PBEsol on HSE06 geometries run on HfZrO₄ (HZO) (Pc), defect pair of C replacing O and La replacing Zr (C_O–La_Zr), polar orthorhombic phase, Hf and Zr in alternate (001) planes, charge 0, spin 1/2, on the O site with 1 Hf and 2 Zr at a mean 2.11 Å, about C1 symmetry, nucleus: Zr with 7 O at 2.00 to 2.45 Å and 1 C at 2.18 Å, 2.18 Å from the atom with the most spin (remark: the isotropic part is numerically unsure by about 3 MHz; the isotropic part lacks core polarization) finished: isotropic ⁹¹Zr hyperfine coupling a = -8.95 MHz
PBEsol on HSE06 geometries run on monoclinic zirconium dioxide, Co replacing Zr (Co_Zr), charge -1, spin 2, about C1 symmetry, nucleus: Zr with 7 O at 2.05 to 2.29 Å, 3.82 Å from the atom with the most spin (remark: hardly checked against measurements for such a metal; the isotropic part is numerically unsure by about 3 MHz; the isotropic part lacks core polarization) finished: isotropic ⁹¹Zr hyperfine coupling a = -5.90 MHz